Simulation summary

- AgMg₂GaTe₄ (silver magnesium gallium telluride) [I4̄2m], holes: r2SCAN+SOC Seebeck coefficient at 900 K (doping 1e+18 per cm³) 669 μV/K, Seebeck coefficient at 900 K (doping 1e+19 per cm³) 471 μV/K, Seebeck coefficient at 900 K (doping 1e+20 per cm³) 279 μV/K, Seebeck coefficient at 900 K (doping 1e+21 per cm³) 112 μV/K